First-principles data

Compound, Functional, Remark, Transition-state Ta–I bond length for the bond being broken [Å], "Rigid-slab imaginary frequency at the first-order saddle point, given as a positive number [cm^-1]", q_Bader(ads) at the TS [e], ZPE(TS) − ZPE(reactant state) [eV]
TaI4* → TaI3* + I* on the Al-terminated Al3Ta(110) surface, rev-vdW-DF2, -, 3.54, 45, -1.88, -0.01
the reaction Ta(NH2)I3* → Ta(NH2)I2* + I* on N-terminated ε-TaN(10-11), rev-vdW-DF2, further bonds break past the saddle, 3.41, 34, -0.51, 0.00